DFT results

With harmonic transition-state theory on optB88-vdW//rev-vdW-DF2, we obtain for the reaction CoCp(CO)2* → CoCp(CO)* + CO* on Co/Si-terminated CoSi(100) precovered with 2.6 N(CH3)2 per nm² (1.56 nm² cell) (remark: the same calculation in rev-vdW-DF2 missed its lab check on clean surfaces' barriers; no saddle, as the path falls straight to the products; may be too fast, as any rise to the separated fragments isn't counted) a common logarithm of the reaction probability per surface collision from the gas phase at 300 °C, layer blocking not included of 0.0.
With rev-vdW-DF2, we obtain for RuCl₄ adsorbed on the C₂H₅-precovered Al-terminated RuAl(100) surface (4.7 C₂H₅/nm²) (1.07 nm² cell) (remark: the layer rearranges into a higher form than its reference, and a lower one may exist) a d(Ru_ads–Al_surf), shortest of 2.74 Å, a d(Cl_ads–Al_surf), shortest of 2.24 Å and a longest Ru–Cl bond in the adsorbed species of 2.38 Å.
Calculations on the carbon–magnesium complex (C(Al)–Mg(Al)) in α-alumina (charge -1, spin 1/2, about C1 symmetry, nucleus: Al with 6 O at 1.83 to 2.08 Å, 3.14 Å from the atom with the most spin) with PBEsol on HSE06 geometries yield a ²⁷Al quadrupolar coupling constant of 4.34 MHz and a net spin within the atom's Voronoi cell of 0.007 electrons.
With DFT-PBEsol, we obtain for Al interface diffusion at the Ru(0001) ∥ TiN(111) CSL interface (Ti termination) (matched at 16:13 surface cells, rotated by 13.9°, TiN strained by 0.3% and 0.3%) (remark: the same calculation in r2SCAN missed its lab check; an idealized interface) a segregation energy, E_seg, with respect to the most stable bulk site in Ru (negative for attraction) of -0.32 eV.
With rev-vdW-DF2, we obtain for TaCl₅ adsorbed on the C₂H₅-precovered Al-terminated Al₃Ta(110) surface (5.0 C₂H₅/nm²) (1.4 nm² cell) a longest Ta–Cl bond in the adsorbed species of 2.33 Å.
With r2SCAN+rVV10, we obtain for the reaction O-H* + InMe2(OiPr) → O-InMe(OiPr)* + CH4 (first ligand exchange) on OH-covered bixbyite In₂O₃(111), bridging OH site density 3.4 per nm² (1.78 nm² cell) (remark: this method missed its lab check on barriers) an activation energy with respect to the adsorbed reactant of 1.54 eV, an E_TS relative to separated reactants of -1.25 eV and an activation energy of the reverse reaction starting from the adsorbed products of 1.38 eV.
With PBEsol (partly with r2SCAN force constants) + T-matrix and Boltzmann transport, we obtain for an iron atom occupying an indium lattice site (Fe(In)) in indium gallium zinc oxide in R3m, no. 160 (ordered model, charge +1, 4 unpaired electrons, no free-carrier scattering, 1e20 defects/cm³) (remark: the same calculation in r2SCAN missed its lab check on dopants that give free carriers; the defect's scattering is probably a little low; leaves out scattering by the defect's spin or reorientation; the change in the bonds probably reaches beyond the atoms calculated; the real, disordered material conducts heat much less well) a mode-averaged phonon-defect scattering rate at ν = 0.5 THz of 0.10 ns⁻¹, a mode-averaged phonon-defect scattering rate at ν = 1 THz of 1.8 ns⁻¹, a mode-averaged phonon-defect scattering rate at ν = 1.5 THz of 12 ns⁻¹, a mode-averaged phonon-defect scattering rate at ν = 2 THz of 65 ns⁻¹, a mode-averaged phonon-defect scattering rate at ν = 3 THz of 57 ns⁻¹ and a mode-averaged phonon-defect scattering rate at ν = 4 THz of 69 ns⁻¹.
Calculations on vanadium (V, which isn't a vacancy) on Si's site next to interstitial H in 4H-SiC in P63mc (on the quasi-cubic site of Si, net spin 1 μB at charge +1 and 2 μB at charge 0) with DD-r2SCAN yield a generalized coordinate change ΔQ, charge states +1/0 of 2.08 amu^½ Å and a maximum atomic displacement between charge states +1 and 0 of 0.32 Å.